With HSE06, we obtain for KLiZnO2 in C2/m a cell parameter a of 10.80 Å, a unit-cell parameter b of 3.342 Å, a cell parameter along the c axis of 8.237 Å, a mass per unit volume of 3.699 g/cm³, a nearest-neighbor distance averaged over all atoms of 2.119 Å and a conventional-cell β of 120.0 deg.
Calculations on CsRbCa2Bi2 in P4mm with r²SCAN yield a cell parameter a of 5.495 Å and a cell parameter along the c axis of 8.826 Å.
Calculations on SnGeTe3 in P-31m with r²SCAN+rVV10 yield a cell parameter a of 7.159 Å, a cell parameter along the c axis of 7.154 Å, a mass per unit volume of 6.005 g/cm³, a nearest-neighbor distance averaged over all atoms of 2.652 Å and an average interlayer spacing of 7.154 Å.
Calculations on Te-site As (site 1 of 2) in Cu2HgSiSTe3 in Cm (substituted fraction x = 1/12) with r²SCAN yield a cell parameter a of 8.462 Å, a unit-cell parameter b of 8.425 Å, a cell parameter along the c axis of 7.059 Å, an avg. dopant–NN distance (4 neighbors) of 2.434 Å and a relative change in mean atomic volume of -1.405 %.
With r²SCAN, we obtain for LaNi2GeSb in P4/nmm a cell parameter a of 4.319 Å, a cell parameter along the c axis of 9.952 Å, a mass per unit volume of 8.063 g/cm³, a nearest-neighbor distance averaged over all atoms of 2.623 Å and a shortest nearest-neighbor distance of 2.411 Å.
With r²SCAN+rVV10, we obtain for PbBi2S4 in R-3m a cell parameter a of 4.061 Å, a cell parameter along the c axis of 38.44 Å, a mass per unit volume of 6.837 g/cm³, a nearest-neighbor distance averaged over all atoms of 2.821 Å and an average interlayer spacing of 12.81 Å. In experiments on PbBi2S4 (galenabismuthite, Pnma), the density is 7.04 g/cm³ (298 K, specific gravity).
With r²SCAN, we obtain for CuNi3Sn2Sb in Cm a cell parameter a of 11.95 Å, a unit-cell parameter b of 4.004 Å and a cell parameter along the c axis of 5.128 Å.
Calculations on W-site Mn (site 3 of 3) in W7Mo in P-4m2 (with 14.3% manganese) with PBEsol yield a cell parameter a of 4.969 Å, a cell parameter along the c axis of 4.942 Å, an avg. dopant–NN distance (12 neighbors) of 2.767 Å and a relative change in mean atomic volume of -4.050 %.